Gd₄Zr₃O₁₂ (#1) / r2SCAN meta-GGA / rms vibrational amplitude of gadolinium along a single axis at T = 298 K 0.065 Å / rms vibrational amplitude of zirconium along a single axis at T = 298 K 0.063 Å / rms vibrational amplitude of oxygen along a single axis at T = 298 K 0.079 Å